Simulation summary

| Formula | Symmetry | Theory | Remark | Net moment [μB/atom] |
|---|---|---|---|---|
| monoclinic CuRu₂OI₆ | P2/m, #10 | r2SCAN+rVV10 | the magnetic order is undecided | 0.08 |
| triclinic NiCo₃S₄ | P1, #1 | r2SCAN+rVV10 | - | 0.00 |
| Cr3MnSi4 | R3 | r²SCAN | - | 0.73 |
| hexagonal Co₂NbTe₆ | P6₃/mcm, #193 | r2SCAN+rVV10 | - | 0.00 |
| monoclinic MgSi₅ | Cm, #8 | r²SCAN | - | 0.00 |
| monoclinic BaGa₄C₅ | P2₁/m, #11 | r2SCAN+rVV10 | - | 0.00 |
| tetragonal Co₂O(PO₄) | P4₁22, #91 | r²SCAN | - | 0.00 |
| Nb9O14 | P4mm | r²SCAN | - | 0.00 |
| tetragonal BaGa₅Si₃ | P4mm, #99 | r²SCAN | - | 0.00 |
| monoclinic GaHf₂O₄ | P2₁/m, #11 | r²SCAN | - | 0.00 |
| monoclinic NiFeHfO₅ | Pc, #7 | r2SCAN+U | - | 0.00 |
| rhombohedral LaCu₃O₂(CO₃) | R3m, #160 | r2SCAN+rVV10 | - | 0.00 |
| tetragonal ordered AlAs₀.₈P₀.₂ | I4̄m2, #119 | r2SCAN+rVV10 | - | 0.00 |
| tetragonal Sn₃Bi₂ | I4/mmm, #139 | r2SCAN+rVV10 | - | 0.00 |
| rhombohedral Cu₁₂VAs₃S₁₆ | R3c, #161 | r²SCAN | - | 0.00 |
| trigonal Ni₁₀Re₂O₁₇ | P3̄, #147 | r2SCAN+U | - | 0.00 |
| HfZnSi2 | Pmma | r²SCAN | - | 0.00 |
| Mg3Be2SiON4 | P3m1 | r²SCAN | - | 0.00 |
| monoclinic IrV₂O₇ | C2/c, #15 | HSE06+D3 | - | 0.10 |
| ZrAsF | Pnma | r2SCAN+rVV10 | - | 0.00 |
| monoclinic Bi₂RuO₅ | P2₁/c, #14 | r2SCAN+rVV10 | the magnetic order is undecided | 0.25 |
| tetragonal Nb₄V₁₂BeB₉ | P4/mcc, #124 | r²SCAN | - | 0.00 |
| monoclinic Ag₂SiO₅ | P2, #3 | r²SCAN | the magnetic order is undecided | 0.02 |
| orthorhombic LiZr₁₀CoPd₁₀Pb₁₀ | C222, #21 | PBEsol | the magnetic order is undecided | 0.00 |